Computed values

Formula	Space group	Case	Method	Remark	Result
ordered AlP0.75Sb0.25	Cm, No. 8	+1.2% shear strain between [010] and [001]	HSE06@PBE	-	calculated direct band gap 1.385 eV
TiSiC2	P3m1, No. 156	-	LDA	-	volume per atom 11.4 Å³ per atom
ordered W0.5Mo0.5O3	-	nanosheet, +1% biaxial strain in its plane	PBE	doubtful	ionisation energy 8.61 eV
HfIr2NiSi4	Pm, No. 6	+1.6% biaxial strain in the (010) plane	PET-MAD-S 1.6 (machine-learned potential)	-	strain energy per atom 5.180 meV per atom; average in-plane normal stress (+ tensile, − compressive) 3.474 GPa
Na2V3S6Te	P-62m	+1.12% shear strain between [0001] and [1-100]	rev-vdW-DF2	-	electronic DOS in a window of about ±0.4 eV centered on the Fermi energy 0.428 states/eV per atom
AuGaSTe	Fmmm, No. 69	at 1 GPa	r2SCAN	-	lattice parameter a 6.971 angstrom; cell parameter along the b axis 11.64 angstrom; c 8.709 angstrom; ρ_calc 8.014 g cm⁻³; average nearest-neighbor distance ⟨d_NN⟩ 2.730 angstrom; ⟨d⟩ from the Au site to its 4 NNs 2.693 angstrom
HfGe4SiN8	R3m, No. 160	-	r2SCAN	-	calculated direct band gap 2.349 eV
ordered Hf0.5Zr0.5O2	I4_1md, No. 109	-	MACE-MPA-0 (machine-learned potential)	-	volume per atom 13.0 Å³ per atom